Simulation summary

r2SCAN run on MgCo2B2 (space group I4/mmm), (100) surface, 5.1 Å film finished: work function Φ = 4.60 eV
r2SCAN run on RuCu2Al6 (11-20) (space group P-3m1, no. 164), 8.1 Å thick film finished: work function Φ = 4.53 eV
vdW-DF3-opt1 run on HfV2Ga4 (space group I4/mmm), (101) surface, 16.0 Å film finished: work function Φ = 4.78 eV
HSEsol+SOC run on Au2Sn3 (space group R-3c), (10-11) surface, 8.8 Å film finished: work function Φ = 4.44 eV